Simulation summary

amorphous HfO<sub>2</sub> bearing 6.7 OH groups per square nanometer, F atom (bonded to C; one of 5 alike) of intact adsorbed hexafluoroacetylacetone (enol), areal coverage of 0.84 per square nanometer
functional: HSE06 ΔSCF on r²SCAN+rVV10 geometries
remark: not checked against measurements; one small patch, and a learned potential made the glass; at best metastable, as a reacted form is lower; a bond of the surface opens
ΔE<sub>B</sub>(F 1s) vs. F bonded to C in gas-phase Hhfac, mean of 5 alike atoms: -1.51 eV

baddeleyite (ZrO<sub>2</sub>), F substituting for O complexed with Si substituting for Zr, charge -1, on the O site with 4 Zr at 2.15 to 2.27 Å, atom: F with 3 Zr at 2.19 to 2.29 Å, 3 O at 2.44 to 2.59 Å and 1 Si at 2.71 Å, part of the defect
functional: r²SCAN ΔSCF
remark: such values missed their lab check, which had only other elements
F 1s core-level binding energy shift relative to substitutional F on the O site in charge state +1: -0.86 eV
F 1s initial-state CLS vs. F_O (q = +1): -0.62 eV
final-state contribution to the F 1s core-level shift relative to F on the O site in charge state +1: -0.24 eV

bare α-Al2O3(0001), F atom (bonded to S, and to Al of the surface) of intact adsorbed SF4, coverage 0.73 per nm²
functional: HSE06 ΔSCF on r²SCAN+rVV10 geometries
remark: not checked against measurements; partly dissociated, with a bond stretched by over 18%; at best metastable, as a reacted form is lower; less sure, as electrons probably drifted into a level that the hole pulls down
F 1s core-level shift relative to F bonded to S in gas-phase SF<sub>4</sub> (heavy-atom neighbor at 1.66 Å): 0.04 eV

bare GaN (10-10) substrate, F atom (bonded to Si, and to Ga of the surface; F-Si 1.92 Å, F-surface Ga 1.92 Å) of intact adsorbed SiF4, areal coverage of 1.01 per square nanometer
functional: PBEsol ΔSCF on r²SCAN+rVV10 geometries
remark: not checked against measurements; partly dissociated, with a bond stretched by over 18%
F 1s XPS chemical shift referenced to the F atom bonded to Si in the free SiF<sub>4</sub> molecule: -3.94 eV

bare (0001) face of beta-Si<sub>3</sub>N<sub>4</sub>, F atom (bonded to Si of the surface; F-surface Si 1.57 Å) of the adsorbed product of the step WF5* → WF4* + F* (earlier: WF6 dissociates at its bond to F), areal coverage of 0.67 per square nanometer
functional: HSE06 ΔSCF on r²SCAN+rVV10 geometries
remark: not checked against measurements; the surface is metastable, as it has a lower form; the product may have lower forms
F 1s XPS chemical shift referenced to the F atom bonded to W in the free WF<sub>6</sub> molecule: -2.72 eV

4H-SiC [P6<sub>3</sub>mc], F substituting for C complexed with a Si antisite on the C site, 4H polytype, charge -1, on the C site with 4 Si at 1.89 Å, atom: F with 1 Si at 1.60 Å, part of the defect
functional: PBEsol ΔSCF on r²SCAN geometries
remark: such values missed their lab check, which had only other elements
F 1s core-level binding energy shift relative to substitutional F on the C site in charge state +1: -1.86 eV

pristine molybdenum (110) substrate, F atom (bonded to C, and to Mo of the surface; one of 2 alike) of intact adsorbed CF3, areal coverage of 0.89 per square nanometer
functional: r²SCAN ΔSCF on r²SCAN+rVV10 geometries
remark: not checked against measurements
F 1s binding energy shift relative to F bonded to H in gas-phase HF (work function of the adsorbate-free surface added): -3.31 eV
F 1s BE shift, initial-state part (adsorbate-free surface WF added, reference: F bonded to H in gas-phase HF): 1.56 eV
electronic relaxation part of the work-function-corrected fluorine 1s XPS shift vs. F attached to H in HF vapour (Φ of the adsorbate-free surface added): -4.87 eV

hydroxylated hexagonal La2O3(0001), with 10.0 OH per nm², F atom (bonded to La of the surface; accepting 3 H bonds from O) of reacted HF (split into F (on La) and H (on O)), coverage 0.83 per nm²
functional: HSE06 ΔSCF on r²SCAN+rVV10 geometries
remark: not checked against measurements; one of several forms of this termination; the surface is metastable, as it has a lower form; other products may be lower; a little less sure, as it converged slowly
F 1s XPS chemical shift referenced to the F atom bonded to H in the free HF molecule: -7.20 eV

clean rutile TiO<sub>2</sub>(110), F atom (in F4Mo; bonded to Mo; F-Mo 1.85 Å; one of 2 alike) of reacted MoF6 (split into F4MoO (with O from the slab, on O and Ti) and 2 × F (on Ti)), areal coverage of 0.87 per square nanometer
functional: HSE06 ΔSCF on r²SCAN+rVV10 geometries
remark: not checked against measurements; other products may be lower
F 1s XPS chemical shift referenced to the F atom bonded to Mo in the free MoF<sub>6</sub> molecule: -3.10 eV

pristine copper (111) substrate, F atom (bonded to 2 Cu of the surface) of intact adsorbed IF5, areal coverage of 1.14 per square nanometer
functional: PBEsol ΔSCF on r²SCAN+rVV10 geometries
remark: not checked against measurements; partly dissociated, with a bond stretched by over 18%
ΔE<sub>B</sub>(F 1s) + Φ(adsorbate-free surface), relative to the average over 5 F bonded to I in gaseous IF<sub>5</sub>: -5.00 eV